According to DFT-r2SCAN, Y2Ti3N6 (C2/m) has a density of 5.03 g/cm³ and a cohesive energy of 6.34 eV/atom.
According to DFT-r2SCAN, PbFe4PoO9 (Pmc21) has a net magnetic moment of 0.00 μB per atom.